| crystal | symmetry | system | lab value | theory | theoretical Eg^dir [eV] |
|---|---|---|---|---|---|
| GaSbO4 | No. 12 | sheared by +1.5% between the [010] and [001] axes | - | evGW@r²SCAN | 4.575 |
| Bi2S3 | No. 11 | - | Bi2S3 (Pnma): smallest direct gap = 1.7 eV (electrodeposited film) | DFT-HSE06 | 1.827 |